Computed values

- adlayer of iPr-dad on Al-terminated NiAl(100), 1.49 nm² cell, iPr-dad: 1,4-diisopropyl-1,4-diazabutadiene: rev-vdW-DF2 (remark: a forced packing, past saturation) Φ at 2.7 adsorbates per nm² 3.10 eV, average net Bader charge on each adsorbate at 2.7 nm^-2 -1.68 e
- the product complex of the gas-phase ligand exchange BH2CH3 + SiH4 → BH3 + SiH3CH3, singlet: ωB97M-V//ωB97X-D3(BJ) (remark: not checked against measurements) enthalpy minus the summed enthalpies of the isolated reactants, all at 298 K -33.6 kJ mol⁻¹
- aqueous [Pb(C6H4O7)(H2O)]²⁻, seesaw, singlet, ligand bound by 1 alcohol O and 2 carboxyl O; ligand, in any protonation state: citrate: ωB97M-V/SMD//B3LYP-D4 with 12 explicit outer waters net IAO charge on the outer-sphere waters -0.72 e
- Si0.5Ge0.5(100) decorated with OH on each dimer's Si atom and H on its Ge atom, zigzag along the row, band of the Ge-H stretch of GeH bonded to three Si (one mode per cell) at the reacting site after the step O-H* + HfCl4 → O-HfCl3* + HCl, cell covering 1.2 square nanometres: PBEsol (remark: not checked against measurements; one random arrangement of the alloy; the product may have lower forms; rough, from few k-points) IR band intensity per simulation cell (sum over both field directions parallel to the surface) 25 km/mol
- otherwise H-covered cubic SiC(001)-2×1 (3C polytype), reaction SiHCl3(g) → SiHCl2* + Cl* (dissociative adsorption) at the two atoms of one dimer (bare Si and bare Si), cell cross-section 1.52 nm² parallel to the surface: transition-state theory on HSE06-D3(BJ)//r²SCAN+rVV10 (remark: r2SCAN+rVV10 missed its lab check on barriers) decadic logarithm of the rate per available site in 1/s, from the gas phase over the barrier, at 1 Torr and 1100 °C 3.7, decadic logarithm of the rate per available site in 1/s, from the gas phase over the barrier, at 1 Torr and 1350 °C 3.4, decadic logarithm of the rate per available site in 1/s, from the gas phase over the barrier, at 1 Torr and 1600 °C 3.2
- amorphous InGaZnO4 surface model (OH coverage = 6.9 nm⁻²), band of the O-H stretch of OH bonded to two Zn (one mode per cell) at the reacting site before the step O-H* + WF6 → O-WF5* + HF, cell covering 1.2 square nanometres: PBEsol (remark: such values missed their lab check in r2SCAN+rVV10; one small patch, and a learned potential made the glass) band position (harmonic approximation) 3642 cm⁻¹
- interstitial F at the (10-12) twin boundary in WC-type TaN, one solute atom per 0.69 nm²: PBEsol (remark: not checked against measurements) most negative segregation energy from an interstitial site in bulk TaN (negative if segregation is favoured) -3.42 eV
- amorphous In-Zn oxide (In:Zn = 1:2), Zn atom (bonded to 5 O at 1.95 to 2.45 Å), defect-free, quenched sample 6: HSE06 on r²SCAN geometries (remark: such values missed their lab check; a learned potential made the glass) zinc-67 quadrupolar coupling C_Q -23.2 MHz
- indium gallium oxide (amorphous, 2 In per 1 Ga), O atom (bonded to 1 In and 2 Ga at 1.95 to 2.28 Å), defect-free, melt-quenched sample 3: HSE06 on r²SCAN geometries (remark: such values missed their lab check; a learned potential made the glass) nuclear quadrupole coupling constant C_Q of ¹⁷O -4.73 MHz
- aqueous conversion of [Sc(C4H5O6)(H2O)6]²⁺ (dodecahedral, singlet, ligand bound by 1 alcohol OH and 1 carboxyl O, protonated at alcohol O, carboxyl O and coordinated alcohol O) to [Sc(C4H5O6)(H2O)5]²⁺ (square antiprismatic, singlet, ligand bound by 1 alcohol OH and 2 carboxyl O, protonated at alcohol O, carboxyl O and coordinated alcohol O), balanced by liquid water; ligand, in any protonation state: L-tartrate: r²SCAN-D4/SMD//B3LYP-D4 with no outer waters (remark: not checked against measurements) standard Gibbs energy change at 25 °C 1.2 kJ mol⁻¹
- Al(CH3)3* + CuI* → Al(CH3)3I* + Cu* on Al/Cu-terminated θ-CuAl2(101): rev-vdW-DF2 (remark: this method missed its lab check; the surface itself rearranges; no saddle was found on the path; further bonds break past the saddle; the top lies below the separated reactants or products) activation energy along the proposed path, from separately adsorbed reactants 0.09 eV
- elementary step HCOOH* → COOH* + H* on N(CH3)2-covered Mo(110) with 4.5 preadsorbed N(CH3)2 per nm², 1.12 nm² of surface per periodic cell: RPBE//rev-vdW-DF2 (remark: not checked against measurements; the layer rearranges into a higher form than its reference, and a lower one may exist) reaction energy with each species adsorbed separately -0.59 eV